Calculated properties

[r²SCAN] tetragonal Ca4AgTe5 in I4/m: mean atomic volume = 31.3 Å³/atom
[r²SCAN] orthorhombic Ti4Al3Si5 in Amm2: mean atomic volume = 14.7 Å³/atom
[HSE06] triclinic Ca6La5InGa18O6S36 in P1: mean atomic volume = 22.0 Å³/atom
[r²SCAN] tetragonal KPt4Si4 in I422: mean atomic volume = 18.4 Å³/atom
[r2SCAN+rVV10] monoclinic LiTl11Sr12Br24Cl12 in Cm: mean atomic volume = 32.9 Å³/atom
[r²SCAN] tetragonal Sr19O18(O2) in P4/n: mean atomic volume = 17.6 Å³/atom
[r2SCAN+rVV10] monoclinic potassium cyanamide in C2/m: mean atomic volume = 17.5 Å³/atom
[r²SCAN] hexagonal ScRhGe in P-62m: mean atomic volume = 16.4 Å³/atom